The (112) surface of CaLa2GeO6 [P21/c] was studied in r²SCAN, where its surface energy σ equals 0.94 J m⁻².